Calculated properties

formula & symmetry & case & functional & remark & result & experiment \\
\hline
ClFe2P & P4mm & 2D sheet, 3-layer slab & DFT-LDA & doubtful & cleavage energy Ecl 0.44 J/m^2 & - \\
CdMgS3Zn & C222_1 & - & DFT (PBEsol) & - & mean bond length at the Mg site for 4-fold coordination 2.433 angstrom & - \\
NaYF4 (sodium yttrium tetrafluoride) & R-3m & (11-20) surface plane, d_slab = 7.9 Å & rev-vdW-DF2 & - & electron affinity χ 1.92 eV & - \\
low cristobalite (silicon dioxide) & - & V_Si^{0}, 24-site supercell & DFT (PBE) & - & mean outward displacement of first-shell atoms from the defect site -0.179 angstrom; largest displacement magnitude among host-lattice atoms 0.503 angstrom & - \\
GeO8SiZr2 & I-4 & - & DFT (PBE) & - & C44 67.48 GPa; polycrystalline Poisson's ratio ν (Hill average) 0.319; polycrystalline P-wave velocity 7.740 km/s; speed of sound (shear waves, polycrystal) 3.992 km/s; Debye temperature ΘD from the average sound velocity 609.3 K & - \\
Cd2ZnS2Se & P3m1 & Au substituting for Zn, 1 in 4 & DFT (PBE) & doubtful: the moment doesn't fit the electron count, so bands are partly filled on this k-mesh & net spin magnetic moment per cell 0.554 Bohr magnetons; largest atomic spin magnetic moment 0.119 Bohr magnetons & - \\
As3Sn4 & R-3m & - & DFT (PBEsol) & - & unit cell dimension a 4.084 angstrom; c 35.86 angstrom; density ρ 6.728 g/cm3; average nearest-neighbour interatomic distance 2.802 angstrom; shortest interatomic distance 2.763 angstrom & a = 4.09, c = 36.06 Å (laitakarite type) \\
HfZrO4 (hafnium zirconate) & P-4m2 & V_O^{0} (next to 2 Zr), referenced to the elemental phases, 24 atoms per supercell, biaxial ε∥ = -1% in (001) & DFT (PBEsol) & - & E_form 6.01 eV & - \\
Sn2S3Se & R-3m & - & PET-OMAD-S+D3(BJ) (machine-learned potential) & - & Hill shear modulus 30.30 GPa; E_Hill 74.36 GPa; C11 89.36 GPa; C12 25.10 GPa; C13 20.62 GPa; C33 97.43 GPa & - \\
B2Li4Pd3Pt3 & P2_1 & V_B^{0} (site 1 of 2), 24-site supercell & DFT-LDA & - & mean density of states in a window of roughly ±0.4 eV centred on EF 0.310 states/eV per atom & - \\
GaIn3Se3Te & P3m1 & I_Se (site 1 of 3), 1/12 substitution & r²SCAN+D3(BJ) & - & unit cell dimension a 4.072 angstrom; c 17.02 angstrom; average of the 3 shortest interatomic distances from the doping site 2.864 angstrom; relative change in volume per atom 1.887 % & - \\
(11-20) Mg2SSe surface & R3m & d_slab = 10.3 Å & DFT (PBE) & - & electron affinity χ 3.32 eV & - \\
(100) Co2HfSi2 surface & I4/mmm & d_slab = 5.6 Å & optB86b-vdW & doubtful: it includes the strain energy of another functional's geometry & surface energy σ 2.87 J/m^2 & - \\
Mg2PtSi & P63/mmc & (10-10) surface, 11.0 Å film & DFT (PBE) & - & WF 3.65 eV & - \\
Cu3Al & Pmmn & - & DFT (PBEsol) & - & mean density of states in a window of roughly ±0.2 eV centred on EF 0.325 states/eV per atom & - \\
YBr (yttrium monobromide) & P-3m1 & - & rVV10 & - & computed band gap Eg 0.00 eV & - \\